Q: What does PW91 give for beta-Si₃N₄?
A: The total energy with respect to the P31c structure is -0.57 meV/atom.